DFT results

r²SCAN predicts that the V_C–Cl complex in WC (space group P-6m2, no. 187) (Cl next to 6 W and 8 C) (remark: not checked against measurements; the small cell strains the interstitial, raising its energy) has an interstitial Cl–vacancy binding energy without zero-point correction (positive = attractive) of 7.85 eV and a binding energy Eb between the vacancy and the Cl interstitial (zero-point vibrations included, positive if binding is favourable) of 7.84 eV.

RPBE on rescaled r2SCAN geometries gives Cl trapped at a vacancy of Nb in Nb4N3 (space group I4/mmm) (the lowest of the inequivalent Nb sites, Cl next to 5 Nb and 8 N) (remark: not checked against measurements) an interstitial Cl–vacancy binding energy without zero-point correction (positive = attractive) of 2.58 eV and an Eb(Cl–vacancy) for interstitial Cl (positive = bound, incl. r²SCAN ZPE) of 2.58 eV.